Computed values

## chalcopyrite copper aluminium disulphide, (101) facet, against: water
band alignment (HSE06, as a correction to r2SCAN+rVV10) results
band-edge margin for hydrogen production at pH 7 with the HSE06 hybrid functional: 0.88 eV
band-edge overpotential for oxygen evolution χ(O₂) at pH 7 (HSE06): 1.03 eV
lesser of the H₂ and O₂ evolution margins in neutral water at the lowest-energy facet with the HSE06 hybrid functional: 0.88 eV